Computed values

Within rev-vdW-DF2, the reaction CHC(O)CHCC(C)CC* + O* → CCC(C)CCHC(C)O* + OH* on Ru(10-11) is found to have a C-H separation at the saddle point for the dissociating bond of 1.38 Å, a H-O bond length in the transition state (forming bond) of 1.29 Å, an absolute value of the transition-state imaginary frequency, frozen slab of 1628 cm⁻¹, a Bader charge on the adsorbate in the transition state (net) of -2.82 e and a ZPE correction to Ea,fwd of -0.15 eV.
the decomposition of adsorbed Mo(N(CH₃)₂)4 to adsorbed Mo(CH₃NCH₂)(N(CH₃)₂)3 and adsorbed H on molybdenum (110) precovered with 24.0 boron atoms per square nanometer (A = 1.75 nm²) was studied in rev-vdW-DF2 (remark: the search may have missed a lower arrangement of the layer), where its C-H separation at the saddle point for the dissociating bond equals 1.38 Å, its absolute value of the transition-state imaginary frequency, frozen slab equals 966 cm⁻¹, its Bader charge on the adsorbate in the transition state (net) equals -0.18 e and its ZPE correction to Ea,fwd equals -0.17 eV.
CpH(ads) → Cp(ads) + H(ads) on Rh(111) was studied in rev-vdW-DF2, where its C-H separation at the saddle point for the dissociating bond equals 1.48 Å, its absolute value of the transition-state imaginary frequency, frozen slab equals 851 cm⁻¹, its Bader charge on the adsorbate in the transition state (net) equals -0.07 e and its ZPE correction to Ea,fwd equals -0.12 eV.